Pd (Fm-3m, No. 225), O–vacancy complex, O next to 3 Pd | r²SCAN (remark: run without spin, though r2SCAN would give the crystal moments) | shortest O-Pd interatomic distance: 1.98 Å | off-centre distance of oxygen from the closest ideal palladium site (vacated): 1.21 Å